## indium bismuth bromide (In<sub>2</sub>BiBr) (Imm2)
PBEsol results
longest center-to-vertex distance in the Br coordination polyhedron: 3.011 Å

## MoTe4Br (P-1)
r2SCAN+D3(BJ) results
longest center-to-vertex distance in the Br coordination polyhedron: 3.219 Å

## Pd3AlPb2Br2 (Imm2), at 1.5 GPa
rev-vdW-DF2 results
longest center-to-vertex distance in the Br coordination polyhedron: 2.882 Å
relative volume variation: -4.877 %

## cesium rubidium bromide (Cs<sub>5</sub>RbBr<sub>6</sub>) (P2/m), -0.8% strain applied along the [100] axis
PBE results
longest center-to-vertex distance in the Br coordination polyhedron: 4.439 Å
strain averaged over the two transverse directions: 0.229 %

## CdHgPBr (Pmm2), +0.5% strain applied along the [010] axis
PBEsol results
longest center-to-vertex distance in the Br coordination polyhedron: 3.072 Å
strain averaged over the two transverse directions: -0.181 %

## Th<sub>2</sub>N<sub>2</sub>BrCl (P2<sub>1</sub>/m), (001) biaxial strain, ε = +1.5%
r2SCAN results
longest center-to-vertex distance in the Br coordination polyhedron: 4.170 Å
strain perpendicular to the (001) plane: -0.864 %

## PbBr2 (Cmce), -0.5% biaxial strain in the (001) plane
rev-vdW-DF2 results
longest center-to-vertex distance in the Br coordination polyhedron: 3.056 Å

## beta-tetrabromosilane, P = 1 GPa
r2SCAN+D3(BJ) results
longest center-to-vertex distance in the Br coordination polyhedron: 2.191 Å
relative volume variation: -9.225 %